First-principles data

1. In2AlNAs2 (P3m1), (11-20)-oriented surface, 5.9 Å slab: HSE06 theoretical direct band gap 1.366 eV
2. BaScAuS3 (P21/m), (010)-oriented surface, 3.9 Å slab: HSE06 theoretical direct band gap 3.776 eV
3. RaPbTeO6 (P312), (11-20) surface, 5.5 Å film: HSE12s theoretical direct band gap 3.647 eV
4. In2Al2AsSb3 (P3m1), (11-20)-oriented surface, 4.4 Å slab: HSE06 theoretical direct band gap 2.231 eV
5. Pb2CdSeTe2 (P3m1), (11-20) surface, 10.9 Å film: HISS theoretical direct band gap 1.700 eV
6. NaGaO2 (Pna21): HSE06 theoretical direct band gap 4.648 eV
7. GaAl2PSb2 (Imm2), (100) surface, 10.5 Å film: HSE06 theoretical direct band gap 1.528 eV
8. SrCu2Sn (R-3m), (11-20)-oriented surface, 4.4 Å slab: HSE06 theoretical direct band gap 0.404 eV